DFT-PBEsol run on PbGeSSe (space group Pmn21), +1.5% shear strain between [001] and [100] finished: strain energy per atom = 0.835 meV atom⁻¹, tangential stress = 0.767 GPa
PET-MAD-S 1.6 (machine-learned potential) run on W2MoO9 (space group P-3m1), +0.75% biaxial strain in the (0001) plane finished: strain energy per atom = 1.240 meV atom⁻¹, mean biaxial stress (tension positive) = 1.992 GPa